Simulation summary

formula	space group	case	method	result
ordered PdSe₀.₅Te₀.₅	-	freestanding sheet, in the unit cell of Ni₂SeTe	AM05	computed VBM–CBM gap 0.0 eV
Ga5PAs4	R3m	-	PBEsol	lattice constant a 3.971 Å; unit-cell parameter c 48.62 Å; ρ 5.096 g/cm3; average nearest-neighbor distance 2.419 Å